Simulation summary

With DFT-r2SCAN, we obtain for KPtP₂O₈ (#147) a spontaneous magnetization of 0.071 T and a spin polarization at the Fermi level of -65 %.